First-principles data

[DFT (r2SCAN)] Ta2Ru3Pt2 in C2/m, no. 12: enthalpy of formation = -0.45 eV/atom